tetragonal Ga3AsSb2(100) slab (I-4m2), film 4.2 angstroms in thickness by PBE+D3(BJ) -> electron affinity χ 3.98 eV
monoclinic PbSnO2 (P2_1/m), two-dimensional (2D) nanosheet, 2L by DFT-PBEsol -> electron affinity χ 2.83 eV
trigonal ZrV2O6H2 (P-3m1), two-dimensional (2D) nanosheet, 1 monolayer by DFT-PBEsol -> electron affinity χ 5.08 eV
orthorhombic SnGeN2(010) slab (Ima2), film 3.8 angstroms in thickness by DFT-PBE -> electron affinity χ 4.02 eV
orthorhombic Ga3PAs2(010) slab (Imm2), film 5.9 angstroms in thickness by DFT-r2SCAN -> electron affinity χ 4.80 eV
wurtzite indium(III) antimonide(10-10) slab (P6_3mc), film 15.9 angstroms in thickness by DFT-r2SCAN -> electron affinity χ 3.98 eV [experimental value: InSb (F-43m): electron affinity = 4.59 eV (300 K)]
hexagonal hafnium disulphide (P6_3/mmc), two-dimensional (2D) nanosheet, 2L by PBE+D3(BJ) -> electron affinity χ 5.91 eV
tetragonal AuPS4(100) slab (I-4), film 13.1 angstroms in thickness by DFT-PBE -> electron affinity χ 5.23 eV
rhombohedral ScAlN2(10-10) slab (R-3m), film 5.3 angstroms in thickness by DFT-PBEsol -> electron affinity χ 4.07 eV
rutile-type zirconium dioxide(001) slab (P4_2/mnm), film 8.1 angstroms in thickness by DFT-PBEsol -> electron affinity χ 2.17 eV [experimental value: ZrO2 (phase not stated): electron affinity = 2.07 eV]
SnBiSbS4, two-dimensional (2D) nanosheet by DFT-PBEsol (remark: doubtful) -> electron affinity χ 5.20 eV
1T-SnSe2 (P-3m1), sheet, 2 layers by PBE+D3(BJ) -> electron affinity χ 5.28 eV [experimental value: SnSe2 (P-3m1): electron affinity = 5.18 eV (n-type)]
Pb3Bi2Sb4Te12, sheet by DFT-r2SCAN -> electron affinity χ 4.26 eV
monoclinic InGaO3(100) slab, film 12.7 angstroms in thickness by HSE06@PBE -> electron affinity χ 4.56 eV
Sn2ZrPtS4Se4, neutral Sn vacancy (V_{Sn}) in a sheet, 36-atom host supercell by DFT-r2SCAN -> electron affinity χ 5.28 eV
SnGe (R-3m), (0001) surface, 7.2 Å film, hydrogen-capped by DFT-PBEsol -> electron affinity χ 4.61 eV
CuPt-ordered InAlP2(11-20) slab, film 8.0 angstroms in thickness by LAK -> electron affinity χ 3.93 eV
monoclinic Ga2Al2P3As(010) slab (Cm), film 9.8 angstroms in thickness by DFT-PBE -> electron affinity χ 3.95 eV
tetragonal thorium oxyselenide(100) slab (P4/nmm), film 8.0 angstroms in thickness by r2SCAN+rVV10 -> electron affinity χ 2.73 eV
HgZnSSe (P3m1), (11-20) surface, 8.1 Å film by WC -> electron affinity χ 4.47 eV
monoclinic In3Se2S (Cm), two-dimensional (2D) nanosheet, 2L by PBE+D3 (remark: doubtful) -> electron affinity χ 4.47 eV
gallium(III) phosphide, slab model of the (110) surface, approx. thickness 8 Å, N instead of the outermost P by DFT-PBEsol -> electron affinity χ 4.92 eV
GaAlP2 (P3m1), (11-20) surface, 9.6 Å film by DFT-PBE -> electron affinity χ 4.03 eV
w-BN (P63mc), (11-20) surface, 10.2 Å film by HSEsol -> electron affinity χ 2.22 eV [experimental value: BN (cubic, F-43m): electron affinity = -0.3 eV]